| Crystal | Symmetry | Theory | Voigt–Reuss–Hill shear modulus [GPa] | Young's modulus E in the Hill approximation [GPa] | Highest Γ-point phonon frequency of the simulation cell [cm-1] | ΔE_mix vs. I41md NbAs and I41md NbP [meV per atom] | ν (Hill average) | Aggregate compressional wave velocity V_P [km s⁻¹] |
|---|---|---|---|---|---|---|---|---|
| Nb4As3P | C2 | PET-OMAD-S (machine-learned potential) | 79.16 | 204.1 | 338.6 | 8.893 | 0.289 | 5.866 |